{"formula": "ordered In₀.₅Ga₀.₅Se", "sg": "P3̄m1", "case": "Zn substitutional on Ga, -1.2% (0001) epitaxial strain, dopant fraction 1/8", "xc": "PBE+D3(BJ)", "lattice constant a [Å]": 3.847, "c-axis length [Å]": 16.31, "⟨d⟩ from the doped site to its 4 NNs [Å]": 2.500, "change in cell volume per atom [%]": -1.922}
{"formula": "bcc tungsten", "case": "substitutional vanadium atom, 1 of 32 replaced", "xc": "DFT-PBEsol", "lattice constant a [Å]": 3.148, "⟨d⟩ from the doped site to its 8 NNs [Å]": 2.709, "change in cell volume per atom [%]": -0.499}
{"formula": "ScGeBiTe₄", "sg": "R3m", "case": "Sb substitutional on Sc, 1 of 4 replaced", "xc": "r²SCAN+rVV10", "lattice constant a [Å]": 4.261, "c-axis length [Å]": 41.73, "⟨d⟩ from the doped site to its 6 NNs [Å]": 3.086, "change in cell volume per atom [%]": 1.876}
{"formula": "ZrMoTe₈", "sg": "P422", "xc": "DFT-PBE", "lattice constant a [Å]": 6.586, "c-axis length [Å]": 7.039}